Computed values

triclinic Po₃Se₂S₄ (space group P1) by PET-MAD-S 1.6+D3(BJ) (machine-learned potential) -> formation energy -0.05 eV/atom
monoclinic Bi₂In₄Ba (space group C2/m) by WC -> formation energy -0.28 eV/atom
monoclinic Al₃InN₃As (space group Pm) by rMS-RPBEl -> formation energy -0.55 eV/atom
monoclinic LiScCaS₃ (space group C2/m) by r²SCAN+rVV10 -> formation energy -2.20 eV/atom
cubic ZnCuYLa (space group F-43m) by r²SCAN -> formation energy -0.24 eV/atom
orthorhombic Hf₄N₃O (space group Cmmm) by MACE-MPA-0 (machine-learned potential) -> formation energy -1.96 eV/atom
tetragonal ordered Mg₀.₂Cd₀.₈S (space group I-4) by PBEsol+D3(BJ) (remark: doubtful: it includes the strain energy of another functional's geometry) -> formation energy -0.82 eV/atom
orthorhombic SnLi₂Se₃ (space group Imm2) by PBEsol -> formation energy -0.80 eV/atom